Calculated properties

formula & symmetry & system & method & percentage of lattice thermal conductivity from wave-like tunnelling \\
\hline
SrNi2V2O8 & R-3 & at 300 K & r2SCAN+U & 21 \\
alpha-UO$_4$H$_2$ & - & evaluated at temperature T = 300 K & r2SCAN+rVV10 & 3 \\